{"compound": "C4H20Cl6Ir2O6", "space_group": "P-1, #2", "system": "-3% uniaxial strain along [100]", "method": "HSE06+D3", "calculated smallest direct gap [eV]": 3.765, "energy relative to the unstrained structure [meV atom⁻¹]": 1.017, "uniaxial stress σ (positive in tension) [GPa]": -0.824}
{"compound": "cubic BaTiO3", "space_group": "Pm-3m", "system": "at 16 GPa", "method": "GW (G0W0 from PBEsol)", "calculated smallest direct gap [eV]": 3.389, "observed": "BaTiO3 (Pm-3m) at ambient pressure: band gap 3.41 eV (thermal gap from high-temperature equilibrium conductivity (above 600 C), conductivity minimum vs PO2)"}
{"compound": "SnGeSc4S8", "space_group": "R3m, #160", "system": "on the lattice of SnGeSc4Se8", "method": "PBEsol0", "calculated smallest direct gap [eV]": 2.653}
{"compound": "KGaBr6", "space_group": "P1, #1", "system": "-1% uniaxial strain along [001]", "method": "r2SCANh", "calculated smallest direct gap [eV]": 3.233}
{"compound": "germanium carbide (GeC)", "space_group": "P6_3/mmc, #194", "method": "HSE06", "calculated smallest direct gap [eV]": 1.165}
{"compound": "NaBa2Sr2B3N6", "space_group": "Fmmm, #69", "system": "on the lattice of NaSr2Pb2B3N6", "method": "LMBJ", "calculated smallest direct gap [eV]": 3.648}
{"compound": "Pb4MgS3Se2", "space_group": "I4mm, #107", "system": "+4.5% shear strain between [100] and [001]", "method": "SCAN+rVV10", "remark": "doubtful: the cells may differ in a second way, such as a distortion that only some of them made, so their differences needn't come from the stated change", "calculated smallest direct gap [eV]": 0.856}
{"compound": "CdGeI4", "space_group": "C2/m, #12", "method": "HSE06", "calculated smallest direct gap [eV]": 2.872}
{"compound": "PNO2F6", "space_group": "C2/m, #12", "system": "at 0.5 GPa", "method": "rev-vdW-DF2", "calculated smallest direct gap [eV]": 3.325}
{"compound": "In2AlGa5P6Sb2", "space_group": "Pm", "method": "PBEsol0", "calculated smallest direct gap [eV]": 0.984}
{"compound": "MgTl2CdF6", "space_group": "P4/mmm, #123", "system": "at 12 GPa", "method": "HSE06", "calculated smallest direct gap [eV]": 5.065, "directionally averaged hole effective mass (harmonic mean) [m_0]": 1.458}
{"compound": "Ge3Si7", "space_group": "Cm, #8", "method": "r2SCAN-L", "calculated smallest direct gap [eV]": 1.143}